formula, symmetry, functional, formation enthalpy [eV per atom]
Al₃WB₈, "Cmmm, No. 65", r2SCAN meta-GGA, -0.06
Sb₂O₂BrCl, "P1̄, No. 2", r2SCAN meta-GGA, -1.19
PdBaP₂, "Cmcm, No. 63", r²SCAN+rVV10, -0.99
barium thorate (BaThO₃), "Pnma, No. 62", r2SCAN meta-GGA, -3.63
ordered Cs₀.₅Li₀.₅N₃, "Cmcm, No. 63", r²SCAN+rVV10, -0.19
Zr5AlC3H, P3m1, r2SCAN meta-GGA, -0.83
Zn₃PF₃, "I4mm, No. 107", r²SCAN+rVV10, -1.72
AuRbCs, "Cmcm, No. 63", r2SCAN meta-GGA, -0.17
HgLi₂Na₅, "P4/nmm, No. 129", r2SCAN meta-GGA, -0.10
WBiN₃, "R3c, No. 161", r2SCAN meta-GGA, 0.04
ZnKSb, "P6₃/mmc, No. 194", r2SCAN meta-GGA, -0.52
ZnTcSc₂, "Fm3̄m, No. 225", r2SCAN meta-GGA, -0.31